Compound & Symmetry & Method & Remark & Result \\
\hline
CaIn2Se4 & Cccm & r2SCAN+rVV10 & - & BTE-calculated LTC along the a axis at room temperature using r2SCAN 1.95 W/(m K); component of the lattice thermal conductivity tensor along b at room temperature (DFT-r2SCAN, BTE) 0.92 W/(m K); c-axis phonon thermal conductivity κph at room temperature (Boltzmann transport equation, r²SCAN meta-GGA) 0.89 W/(m K); κ-weighted median phonon MFP (r2SCAN, BTE, 300 K) 15.3 nm; isotopically pure average lattice thermal conductivity at room temperature (r2SCAN, BTE) 1.26 W/(m K); relative weight of four-phonon processes in the scattering of heat-conducting phonons at room temperature (r2SCAN Boltzmann transport) 9.2 % \\
Eu2HoTaO6 & P21/c & DFT-r2SCAN & without scattering by spins & BTE-calculated LTC along the a axis at room temperature using r2SCAN 3.71 W/(m K); component of the lattice thermal conductivity tensor along b at room temperature (DFT-r2SCAN, BTE) 4.01 W/(m K); c-axis phonon thermal conductivity κph at room temperature (Boltzmann transport equation, r²SCAN meta-GGA) 4.12 W/(m K); isotopically pure average lattice thermal conductivity at room temperature (r2SCAN, BTE) 3.97 W/(m K); highest principal lattice thermal conductivity (LTC) at room temperature from an r2SCAN phonon BTE calculation 4.18 W/(m K) \\